1. GaInSSe in Pm: PBE0@PBE calculated smallest direct gap 2.098 eV
2. ZnMg₂O₃ in P3̄m1, -1% uniaxial strain parallel to [0001]: HSE06@PBE calculated smallest direct gap 4.886 eV
3. P₂Se₃ (diphosphorus triselenide) in Pnma: HSE06@PBE calculated smallest direct gap 1.226 eV
4. β-Ge3N4 in P63/m: DFT (PBE) calculated smallest direct gap 1.822 eV